Computed values

- AuSn2Se (space group R-3m): r2SCAN+rVV10 mean Bader basin volume V_Bader of Au 26.0 Å3, mean Bader basin volume V_Bader of Sn 21.1 Å3, mean Bader basin volume V_Bader of Se 27.1 Å3
- Gd3Sn7 (space group Cmmm): r²SCAN mean Bader basin volume V_Bader of Gd 19.4 Å3, mean Bader basin volume V_Bader of Sn 29.4 Å3
- monoclinic Zn₂Sb (zinc antimonide) (space group C2/m, #12): r²SCAN (remark: elastically unstable) D_calc 7.02 g/cm³
- cubic Na₆(SO₄)₂ClF (space group Fm3̄m, #225): HSE06 calculated minimum direct band gap 6.72 eV, calculated band gap including spin-orbit coupling 6.72 eV